Calculated properties

According to WC, Ti3MoN2 (titanium molybdenum nitride) in Imm2 (remark: doubtful: it includes the strain energy of another functional's geometry) has a formation energy per atom of -1.21 eV per atom. At the HSE level, intermetallic RuCd2 in P4/mmm shows an elastic stiffness constant C44 of 45.92 GPa, a maximum site-projected spin moment of 0.874 Bohr magnetons, a VRH Poisson's ratio of 0.307, a speed of sound (longitudinal, polycrystalline) of 4.126 km s⁻¹, an aggregate shear-wave velocity VS of 2.177 km s⁻¹ and a Debye temperature from elastic constants of 261.2 K. At the LDA (VWN) level, intermetallic Y3LiCu2 in P4/mmm (cell parameters taken from Y3PdCu2) shows a calculated band gap of 0.00 eV. According to GGA-PBEsol, MgBeSn2P4 (magnesium beryllium tin phosphide) in I-4 (remark: without LO-TO splitting) has a highest-frequency Γ mode without LO–TO splitting of 543 cm⁻¹. According to GGA-PBEsol, WTi4C5 (tungsten titanium carbide) in P-6m2 has a V/N of 10.4 Å³ per atom. At the PET-MAD-S 1.6 (machine-learned potential) level, MoW2Ru9 in P-3m1 shows a shear modulus (VRH average) of 119.0 GPa, a Young's modulus (Voigt–Reuss–Hill average) of 309.4 GPa, an elastic stiffness constant C11 of 464.8 GPa, an elastic stiffness constant C12 of 174.9 GPa, an elastic stiffness constant C13 of 133.0 GPa and an elastic stiffness constant C33 of 506.4 GPa. According to HSE12s, MnSrBaTeO6 in F-43m (remark: not the ground state) has a V/N of 13.3 Å³ per atom. According to GGA-PBEsol, Ba2SrIn2P4 in C2/m has a formation energy per atom of -0.82 eV per atom. According to GGA-PBEsol, YTl2BiS4 (yttrium thallium bismuth sulfide) in P2/m has a bulk elastic modulus of 50 GPa. At the r²SCAN+D3(BJ) level, 2H-SnS2 in P-3m1 (-4.5% biaxial strain in the (0001) plane, other dimensions held) shows a strain energy Es of 56.66 meV atom⁻¹ and a mean in-plane normal stress in the tension-positive convention of -9.608 GPa. According to r²SCAN+D3(BJ), SnTi4GeAs2Te4 in I-42m (pressure: 3 GPa) has a ΔV/V of -2.920 %. At the PBEsol+DMFT level, VWCN in Pmn21 shows a max. long-lived d moment (PM state) of 0.000 Bohr magnetons, a largest instantaneous d-shell magnetic moment of 1.708 Bohr magnetons and a QP mass enhancement of 1.127. At the rigid-ion Morse (force field) level, ordered Mg0.2Zn0.8O in I4/mmm shows a V/N of 9.1 Å³ per atom. According to vdW-DF3-opt2, intermetallic HfTiPd in P4/nmm has a DOS within ~0.2 eV of EF of 0.675 states/eV per atom. At the MN15-L level, Ba2SH2 in P-3m1 shows a calculated minimum direct band gap of 2.138 eV. According to DD-r²SCANH, calcium hexafluorotitanate in Fm-3m has a calculated band gap of 11.12 eV. According to PBEsol+DMFT, intermetallic Rh4Zn3Al in I4/mmm has a calculated band gap of 0.00 eV. At the vdW-DF2 level, BiLi4RbCsSb in Pmm2 (pressure: 8 GPa) shows a V/N of 24.9 Å³ per atom. According to HSE, HfLi2RbCsSe4 in P2 has a lowest zone-center optical phonon frequency (negative if imaginary) of 19.67 cm⁻¹. At the GGA-PBEsol level, intermetallic W2IrCo in Pmmm shows a VRH Poisson's ratio of 0.308, a speed of sound (longitudinal, polycrystalline) of 5.343 km s⁻¹, an aggregate shear-wave velocity VS of 2.817 km s⁻¹ and a Debye temperature from elastic constants of 390.7 K. According to PET-OMat-S (machine-learned potential), intermetallic Au2In7Sn in P1 has a formation energy per atom of -0.13 eV per atom. At the mBEEF level, intermetallic MnRuPdAl in F-43m (remark: not the ground state) shows a DOS within ~0.2 eV of EF of 0.555 states/eV per atom, a mean Fermi speed of 2.902 10⁵ m/s, a spin polarization near the Fermi level of 71.50 % and a maximum site-projected spin moment of 3.830 Bohr magnetons. At the PET-MAD-S 1.6 (machine-learned potential) level, Pb4SeS2Te in C2/m shows a bulk elastic modulus of 49 GPa. According to r²SCAN+SOC, LaCuO3 (lanthanum copper oxide) in R-3c (+2.4% [0001] uniaxial strain) has a DOS within ~0.2 eV of EF of 0.261 states/eV per atom, a strain energy Es of 4.293 meV atom⁻¹ and a uniaxial stress (+ tensile, − compressive) of 4.980 GPa.